Task: estimate the r2SCAN+rVV10 result for Cs2Mg3SiAs4 (space group C222).
Answer: shear modulus 20.1 GPa, Young's modulus 48.9 GPa, Poisson ratio 0.21, density 3.96 g/cm³, hydrostatic bulk modulus 27.2 GPa and universal anisotropy index 0.58

Task: estimate the r²SCAN result for Ca2Pd4GaSi3 (space group P-4m2).
Answer: shear modulus 34.2 GPa, Young's modulus 93.1 GPa, Poisson ratio 0.36, density 6.18 g/cm³, hydrostatic bulk modulus 111 GPa and universal anisotropy index 0.55

Task: estimate the r²SCAN result for MgRhIr2 (space group Imm2).
Answer: shear modulus 121 GPa, Young's modulus 312 GPa, Poisson ratio 0.29, density 14.9 g/cm³, hydrostatic bulk modulus 250 GPa and universal anisotropy index 0.31

Task: estimate the r²SCAN result for TlCu2Te2 (space group I4/mmm).
Answer: shear modulus 13.8 GPa, Young's modulus 36.7 GPa, Poisson ratio 0.33, density 7.79 g/cm³, hydrostatic bulk modulus 35.6 GPa and universal anisotropy index 0.59

Task: estimate the r²SCAN result for orthorhombic Hf2Co2Si (space group Cmmm).
Answer: shear modulus 64.3 GPa, Young's modulus 166 GPa, Poisson ratio 0.29, density 10.7 g/cm³, hydrostatic bulk modulus 129 GPa and universal anisotropy index 0.91

Q: What does r²SCAN give for orthorhombic MoCo2Rh (space group Cmcm)?
A: The shear modulus is 120 GPa, the Young's modulus is 309 GPa, the Poisson ratio is 0.29, the density is 10.5 g/cm³, the hydrostatic bulk modulus is 245 GPa and the universal anisotropy index is 0.19.

Task: estimate the r2SCAN+rVV10 result for triclinic In3AsSe6 (space group P-1).
Answer: shear modulus 10.6 GPa, Young's modulus 28.1 GPa, Poisson ratio 0.32, density 5.44 g/cm³, hydrostatic bulk modulus 22.9 GPa and universal anisotropy index 5.2

Task: estimate the r²SCAN result for hexagonal LaAu6Al4 (space group P-6m2).
Answer: shear modulus 39.4 GPa, Young's modulus 107 GPa, Poisson ratio 0.35, density 11.7 g/cm³, hydrostatic bulk modulus 121 GPa and universal anisotropy index 0.08

Q: What does r²SCAN give for orthorhombic V6CrFe (space group Cmmm)?
A: The shear modulus is 71.9 GPa, the Young's modulus is 188 GPa, the Poisson ratio is 0.31, the density is 6.76 g/cm³, the hydrostatic bulk modulus is 162 GPa and the universal anisotropy index is 0.69.

Task: estimate the r²SCAN result for trigonal caesium nitrite (space group P3121).
Answer: shear modulus 7.7 GPa, Young's modulus 20.3 GPa, Poisson ratio 0.32, density 3.70 g/cm³, hydrostatic bulk modulus 18.4 GPa and universal anisotropy index 0.15
Measurements on CsNO2 (cubic, Pm-3m) find a density of 3.5 g/cm³.

Task: estimate the r²SCAN result for cubic ScHfNi4 (space group F-43m).
Answer: shear modulus 86.3 GPa, Young's modulus 222 GPa, Poisson ratio 0.29, density 9.46 g/cm³, hydrostatic bulk modulus 176 GPa and universal anisotropy index 0.19

Q: What does r²SCAN give for monoclinic Sc2ZrTiP4 (space group P2/m)?
A: The shear modulus is 77.7 GPa, the Young's modulus is 192 GPa, the Poisson ratio is 0.23, the density is 4.11 g/cm³, the hydrostatic bulk modulus is 121 GPa and the universal anisotropy index is 0.66.